First-principles data

According to r²SCAN, monoclinic CoI2O6(001) (P2_1) (slab thickness = 9.3 Å) has a maximum local spin moment of 2.596 μB.
According to GGA-PBEsol, orthorhombic Pd3Te2(100) (Cmcm) (slab thickness = 7.8 Å) (remark: doubtful) has a density of states within about 0.2 eV of the Fermi energy of 0.532 states/eV per atom.